1. dried amorphous SiO2, with strained, exposed Si and 1.4 free OH per nm², N atom (in C2H6N; bonded to 2 C, and to Si of the surface) of reacted Mo(NMe2)4 (split into C6H18MoN3 (on O) and C2H6N (on Si)), coverage 0.69 per nm²: r2SCAN+rVV10 (remark: one small patch, and a learned potential made the glass; the surface is metastable, as it has a lower form; other products may be lower) d_N-C 1.45 Å, N–Si bond length to the surface 1.68 Å, height h above the top non-H atom of the adsorbate-free slab 0.0 Å